Calculated properties

Task: estimate the optB88-vdW//r2SCAN+rVV10 result for the reaction [C2H3O2]* + Mo(cht)(CO)3 → [C2H3O2]Mo(cht)(CO)2* + CO (Mo(cht)(CO)3 = tricarbonyl(cycloheptatriene)molybdenum) at a full inhibitor layer of acetic acid (bound by AcOH + OH* → C2H3O2* + H2O; 5.4 per nm²), less one molecule per cell, on amorphous Al2O3 with 7.2 OH per nm² (1.11 nm² cell) (remark: not checked against measurements; from a constrained structure, not a true saddle; one patch of a glass that a learned potential made; the reference layer relaxed to a lower form; the slab has a lower form).
Answer: transition-state energy (relative to the separated reactants) 0.73 eV and activation barrier (from the adsorbed state) 1.79 eV

Task: estimate the B3LYP-D4/C-PCM result for the first intermediate in the aqueous cleavage of the Si-N bond of Si(OH)3-NHSiH3 (a cluster model of silicon nitride) by acid hydrolysis with H3O⁺ (3 further explicit waters, etchant at 1 mol/L, associative path; at this point: adduct).
Answer: Si-N distance (bond to the leaving group) 1.941 Å

Q: What does r2SCAN + Boltzmann transport with a constant mean free path give for LaAg3Al2 (P6/mmm) (relaxed using the r2SCAN functional) (remark: this method missed its lab check)?
A: The apparent carrier density from the size of the mean Hall coefficient at 295 K is 2.96 ×10²² cm⁻³ and the Hall mobility at 295 K per nm of mean free path is 1.46 cm²/(V s).

Task: estimate the PBE0-D3(BJ) result for the gas-phase reaction Zr(iBu)4 → ZrH(iBu)3 + Me2C=CH2.
Answer: magnitude of the transition state's imaginary frequency 79 cm-1, C-H distance in the transition state (breaking bond) 2.103 Å, Zr-C distance in the transition state (breaking bond) 2.537 Å and Zr-H distance in the transition state (forming bond) 1.865 Å

Task: estimate the r2SCAN-D4/SMD//B3LYP-D4 result for the oxidation of the Ge–Si bond in the SiGe cluster model GeH3-SiH3 by HO2⁻ in water (stepwise oxidation mechanism, 3 additional explicit waters, etchant concentration 1 mol/L) (remark: this method missed its lab check).
Answer: Gibbs energy of the reactant complex relative to the separated reactants (25 °C) 27.9 kJ/mol, Gibbs energy of the first transition state relative to the separated reactants (Si-O forms, 25 °C) 30.9 kJ/mol, Gibbs energy of the intermediate relative to the separated reactants (with the bond whole, 25 °C) 14.7 kJ/mol, Gibbs energy of the second transition state relative to the separated reactants (Ge-O forms, Ge-Si breaks, O-O breaks and H transfer, 25 °C) 18.1 kJ/mol and Gibbs energy of the product complex relative to the separated reactants (25 °C) -417.4 kJ/mol

Q: What does harmonic transition-state theory on RPBE//rev-vdW-DF2 give for BH* → B* + H* on Ru(0001)?
A: The log10 of the forward rate constant in s⁻¹ (200 °C) is 9.3, the log10 of the forward rate constant in s⁻¹ (300 °C) is 9.9, the log10 of the forward rate constant in s⁻¹ (400 °C) is 10.4 and the log10 of the backward rate constant in s⁻¹ (300 °C, per site at unit coverages) is 10.3.

Task: estimate the HSE06 on r2SCAN geometries result for diamond-structure Ge (Fd-3m) in which As replaces 1.56% of the atoms (N_As = 6.8×10²⁰ cm⁻³) (neutral dopants in a periodic supercell, undoped r2SCAN lattice parameters, without SOC, CBM taken at L) (remark: this method missed its lab check; the band edge that is followed isn't the host's outermost in this method).
Answer: computed change in the band gap on doping (between the host-like band edges) -0.043 eV

Q: What does ωB97M-V//ωB97X-D3(BJ) give for OsO3F⁺ → O⁺ + OsO2F in the gas phase (remark: not checked against measurements; unsure, as CCSD(T) disagrees)?
A: The dissociation energy at 0 K is 7.59 eV.